Task: estimate the r2SCAN result for a neutral Cd-site vacancy in RaCd2P2 (I4/mmm) (calculated in a cell of 25 atoms).
Answer: mean outward shift of the defect site's first shell of neighbours -0.093 Å and largest shift of a host atom 0.287 Å

Task: estimate the r2SCAN result for a neutral Ru-site vacancy (site 1 of 4) in Nb3Ru7Ir2 (P-4m2) (calculated in a cell of 48 atoms).
Answer: mean outward shift of the defect site's first shell of neighbours -0.014 Å and largest shift of a host atom 0.043 Å

Q: What does rVV10 give for a neutral Se-site vacancy (site 4 of 5) in Ti2Sn2SSe7 (P1) (calculated in a cell of 36 atoms)?
A: The mean outward shift of the defect site's first shell of neighbours is 0.276 Å and the largest shift of a host atom is 0.438 Å.

Q: What does r2SCAN give for a neutral Al antisite on the Ti site (site 1 of 2) in Ti4AlGeC2 (P-6m2) (calculated in a cell of 32 atoms)?
A: The mean outward shift of the defect site's first shell of neighbours is 0.022 Å and the largest shift of a host atom is 0.022 Å.